According to PET-OMat-S (machine-learned potential), ZrTaPd10 [C2/m, monoclinic] (remark: without LO-TO splitting) has a highest zone-center phonon of 209 cm-1.

At the PBEsol level, Zr3VP4 [P3m1, trigonal] (remark: without LO-TO splitting) shows a highest zone-center phonon of 406 cm-1.